First-principles data

formula; symmetry; theory; result
Ba3CaPt2O9; C2/c; DFT-r2SCAN; "resistivity times mean free path along worst axis 175 ×10⁻¹⁶ Ω m²; spin polarisation of current -100 %"
orthorhombic HfPTa2; #63; DFT-r2SCAN; resistivity times mean free path along worst axis 18.2 ×10⁻¹⁶ Ω m²
monoclinic Al4Se7Sn; #7; r²SCAN + spin-orbit coupling; "valence spin splitting 15 meV; valence spin splitting coefficient α 0.08 eV Å; conduction spin splitting 78 meV"
KPdPaS3; Cmcm; DFT-r2SCAN; "nearest neighbours (Pd–S) 2.41 Å; nearest neighbours (Pa–S) 2.70 Å; nearest neighbours (K–S) 3.21 Å"
orthorhombic Ag3ClF2; #59; DFT-HSE06; "theoretical least direct gap 1.93 eV; theoretical band gap with spin-orbit coupling 1.52 eV"
tetragonal Au2Sb2Sr; #129; r²SCAN+rVV10; volume 25.5 Å³/atom
tetragonal Ge2NpRh2; #139; DFT-r2SCAN; "reflectance (450 nm) 46 %; reflectance (550 nm) 45 %; reflectance (633 nm) 49 %; reflectance (650 nm) 49 %"
tetragonal BS2SeY4; #119; DFT-r2SCAN; resistivity times mean free path along worst axis 35.0 ×10⁻¹⁶ Ω m²
rhombohedral Mo2TaV2; #166; DFT-r2SCAN; "absorption of a small sphere in water (400 to 700 nm) 11 μm²/μm³; absorption of a small sphere in water (700 to 1350 nm) 3.5 μm²/μm³"
monoclinic Cu2Te3Zr; #11; r²SCAN+rVV10; "reflectance (450 nm) 39 %; reflectance (550 nm) 39 %; reflectance (633 nm) 38 %; reflectance (650 nm) 37 %"
orthorhombic AuCuGa2; #44; DFT-r2SCAN; "width of hyperbolic range 0.00 eV; mean interband ε2 from 800 to 2500 nm 38"
tetragonal Br4CsKPb; #107; r²SCAN+rVV10 shifted to the HSE06 gap; "refractive index at 589 nm (across c) 2.03; refractive index at 589 nm (along c) 1.91"
monoclinic Ba6Se5Te; #12; DFT-HSE06; "theoretical least direct gap 2.89 eV; theoretical band gap with spin-orbit coupling 2.47 eV; theoretical least direct gap with spin-orbit coupling 2.70 eV"
orthorhombic La3Pd2Zn9; #71; DFT-r2SCAN; "states at the Fermi level per eV per atom of its element (La 5d) 1.10; states at the Fermi level per eV per atom of its element (La 4f) 0.092; states at the Fermi level per eV per atom of its element (Pd 4d) 0.14; states at the Fermi level per eV per atom of its element (Zn 3d) 0.009"
CsAgMgTe2; I-4m2; r²SCAN+rVV10; distance to the next valence band 0.00 eV
BiScNbO6; P42nm; DFT-r2SCAN; density 6.33 g/cm³